Simulation summary

According to r2SCAN, monoclinic Ag₂SiO₃(O₂) (P2₁, No. 4) has a theoretical minimum vertical gap between the valence and conduction bands of 1.06 eV.

According to HSE06, Bi2Mg10Te7 (C2) has a theoretical minimum vertical gap between the valence and conduction bands of 2.21 eV.